Computed values

zinc-blende gallium monoarsenide, pair made of substitutional O on the As site and a missing Ga atom, charge 0, spin 1, about Cs symmetry, nucleus: As with 3 Ga at 2.44 to 2.47 Å, 3.61 Å from the atom with the most spin by r²SCAN on HSE06 geometries (remark: the isotropic part lacks core polarization; in a test radical the isotropic part was over 25% off the all-electron value) → ⁷⁵As isotropic hyperfine coupling constant a<sub>iso</sub> 236 MHz, ⁷⁵As anisotropic HFCC (A∥ − A<sub>iso</sub>)/2 52.5 MHz